Simulation summary

Calculations on the reaction O-[C3H9Si]* + SiH(NMe2)3 → O-SiH(NMe2)2* + [C3H9Si]NMe2 (SiH(NMe2)3 = tris(dimethylamino)silane) at a full inhibitor layer of (dimethylamino)trimethylsilane (bound by SiMe3(NMe2) + H* → SiC3H9* + C2H7N; 2.8 per nm²) on non-crystalline SiO2 with 4.1 surface OH groups per square nanometer (1.45 nm² cell, gas at 10 Pa) with transition-state theory on HSE06-D3(BJ)//r2SCAN+rVV10 (remark: not checked against measurements; one patch of a glass that a learned potential made; the slab has a lower form; with estimated vibrations) yield a log10 of the surface reaction rate constant relative to the adsorbed state, k in s⁻¹, T = 250 °C of -17.8.

With transition-state theory on r2SCAN+rVV10, we obtain for the reaction MoCl5 → MoCl5* (between the inhibitors) at a full inhibitor layer of butanethiol (bound by BuSH → C4H9S* + ½ H2; 6.1 per nm²), less one molecule per cell, on bare Cu(111) slab (1.48 nm² cell, gas at 10 Pa) (remark: not checked against measurements; each molecule is taken to wait as the bound ion; from a constrained structure, not a true saddle; the adsorbed precursor is ionized, so this holds only at about one per cell; the product can fall back, so it assumes a further step that takes 1 s; the top may be a constrained point on the way into the layer; with estimated vibrations) a log10 of the net rate per site in s⁻¹ at 250 °C, for this reaction in the absence of competing ones of 1.6, a log10 of the net rate per site in s⁻¹ at 400 °C, for this reaction in the absence of competing ones of 0.4 and a log10 of the net rate per site in s⁻¹ at 550 °C, for this reaction in the absence of competing ones of -2.0.

Calculations on an O atom (of a hydroxyl; neighbours Zn at 1.97 Å (which has 4 O), Zn at 2.05 Å (4 O), In at 2.22 Å (5 O); H at 0.984 Å; 0.98 Å from the defect) at an O vacancy holding two H (charge +2; as one H on metal and a hydroxyl; the missing O was bonded to 3 Ga; nearest metals Ga at 1.6 Å, Ga at 2.1 Å, Ga at 2.7 Å, Ga at 2.9 Å and In at 3.4 Å) in a-InGaZnO4 obtained at a quenching rate of 3 K ps⁻¹ with r2SCAN meta-GGA (remark: such values missed their lab check; a learned potential made the glass; includes a lasting rearrangement of the glass) yield a NQCC C_Q for ¹⁷O of -4.78 MHz and a η_Q of 0.21.

Calculations on cyclo[CH(CH2CH3)CH2CH2CH2CH2]* → cyclo[C(CH2CH3)CH2CH2CH2CH2]* + H* on Ru(10-11) with harmonic transition-state theory on optB88-vdW//rev-vdW-DF2 (remark: the same calculation in rev-vdW-DF2 missed its lab check on barriers) yield a 200 °C forward rate constant, log10(k/s⁻¹) of 5.7, a 300 °C forward rate constant, log10(k/s⁻¹) of 6.8, a 400 °C forward rate constant, log10(k/s⁻¹) of 7.5, a log10 of the backward rate constant in site⁻¹ s⁻¹ at 300 °C and unit coverages of 6.7 and a log10 of the reaction probability per gas-surface collision at 300 °C of -0.9.

Calculations on gaseous S(OH)2 (name: dihydroxosulfur) with ωB97X-D3(BJ) yield a zero-point vibrational energy (ZPVE) of 0.812 eV, a lowest harmonic frequency of 359 cm-1 and a highest vibrational frequency in the harmonic approximation of 3814 cm-1.

With transition-state theory on rev-vdW-DF2//r2SCAN+rVV10, we obtain for the reaction O-H* + Hf(NO3)4 → O-Hf(NO3)3* + HNO3 on non-crystalline Ta2O5 with 4.7 surface OH groups per square nanometer (1.27 nm² cell, gas at 10 Pa) (remark: this method missed its lab check on sticking probabilities; one patch of a glass that a learned potential made; the saddle may be that of another motion; the slab has a lower form) a k_B T² d ln k/dT for the reaction from the adsorbed state at 250 °C of 1.24 eV, a log10 of the surface reaction rate constant relative to the adsorbed state, k in s⁻¹, T = 250 °C of 2.0, a log10 of the reverse rate constant in s⁻¹ at 250 °C of 11.6 and a log10 of the reactive sticking probability at 250 °C of -0.3.

With PBE0-D3(BJ)/SMD//B3LYP-D4, we obtain for the HF-induced splitting of the Si–N bond in a water-solvated silicon nitride cluster (Si(NH2)3-NHSi(OH)3) (3 further explicit waters, etchant at 1 mol/L, associative path) (remark: this method missed its lab check; probably overstates the barrier, as another protonated group would leave first; ωB97M-V's Si-N barriers are far below those from measured etch rates) an activation free energy at 25 °C (largest rise from the reactants or any earlier minimum) of 34.5 kJ mol⁻¹ and a log10(k_Eyring/s⁻¹) per bond at 25 °C with 1 mol/L etchant of 6.7.

With ωB97X-D3(BJ), we obtain for gaseous Hf(NCO)3⁺ (singlet, cation of: tris(isocyanato)hafnium) a Hirshfeld charge on Hf of 1.31 e and a Hirshfeld charge on each isocyanato ligand of -0.10 e.